Compound & Space group & Method & Remark & Hole mass (harmonic mean over directions) [m_e] \\
\hline
BiSb3SeTe5 & Pm & r2SCAN+D3(BJ) & doubtful: the gap is so narrow that the bands may be inverted & 0.106 \\
RbNa2TaSe4 & I-42m & optB88-vdW & - & 1.049 \\
SrPbSb$_2$O$_4$Cl$_2$ & Amm2, orthorhombic & optB86b-vdW & doubtful & 3.071 \\
Ga2Al2BN5 & R3m & DFT (LDA) & - & 0.652 \\